Computed values

Crystal	Space group	System	Functional	Remark	Result	experiment
η2-AlCu	-	substitutional Fe impurity at the Al site (Fe_Al) (next to 5 Al and 6 Cu), 1 out of 15	DFT-PBE	-	length of lattice vector a 12.07 Å; b lattice parameter 4.104 Å; c-axis length 6.892 Å; mean dopant-site bond length (CN = 11) 2.694 Å; atomic volume change ΔΩ/Ω0 -0.587 %	-
B1 lithium chloride	-	(110) facet, d_slab = 16.1 Å	PBE+D3	-	E_vac − E_VBM 6.39 eV	-
ScInAl2N4	Pm	-	DFT-PBEsol	-	ε∞ (isotropic average) 5.909	-
Na₆ZnGe₂	C2/m, No. 12	(010) facet, d_slab = 5.2 Å	DFT-PBEsol	-	work function φ 2.33 eV	-
tetragonal CsO2	I4/mmm	(100) surface, 6.7 Å film	PBE+D3	-	work function φ 3.71 eV	-
InZrCN	-	(110)-cut slab, ≈9-Å-thick layer, indices in the ordered crystal's lattice basis	DFT-PBE	-	density of states within about 0.2 eV of the Fermi energy 0.211 states/eV per atom	-
CuCo2S4	I41/amd	Ga substituting for Cu, 1 in 4	DFT-PBEsol	-	density of states within about 0.4 eV of the Fermi energy 0.339 states/eV per atom	-
anatase-type zirconium oxide	-	(001) facet, d_slab = 8.1 Å	SevenNet-0+D3(BJ) (machine-learned potential)	-	surface energy 1.32 J/m^2	ZrO2 (amorphous): mean surface energy = 0.5 J/m² (surface in air, drop solution calorimetry)
NiSi (nickel monosilicide)	-	(100)-cut slab, film thickness ~8 Å	DFT-PBE	-	density of states within about 0.2 eV of the Fermi energy 0.561 states/eV per atom	-
wurtzite aluminum antimonide	P6₃mc, No. 186	(112̄0) facet, d_slab = 13.1 Å	WC	doubtful: it includes the strain energy of another functional's geometry	surface energy 0.59 J/m^2	-
ferroelectric lithium tantalate	-	neutral interstitial H (Hᵢ), supercell of 40 atoms	DFT-PBEsol	-	greatest distance moved by any host atom 1.075 Å	-
Sn2GeSTe2	P3m1	(11-20) surface, 8.4 Å film	DFT-HSE06	-	computed lowest direct bandgap 1.150 eV	-
PtSSe	C2/m, No. 12	substitutional Sb impurity at the Pt site (Sb_Pt) (next to 2 S and 4 Se), Sb doping level: 25%	PBE+D3(BJ)	-	length of lattice vector a 12.06 Å; b lattice parameter 3.671 Å; c-axis length 6.370 Å; mean dopant-site bond length (CN = 6) 2.658 Å; atomic volume change ΔΩ/Ω0 7.689 %	-
VWCN	R3m, No. 160	(112̄0) facet, d_slab = 4.6 Å	DFT-r2SCAN	-	work function φ 4.58 eV	-
GeSiN₂O	P2₁, No. 4	(100) facet, d_slab = 19.2 Å	PBE+D3(BJ)	-	computed bandgap energy 2.99 eV	-
RhPtCu₆	P6̄m2, No. 187	neutral Cu vacancy defect (Vac_Cu) (site 2 of 2), 24-atom supercell, elemental reference states	DFT-PBE	doubtful: it includes the strain energy of another functional's geometry	E_f 0.95 eV	-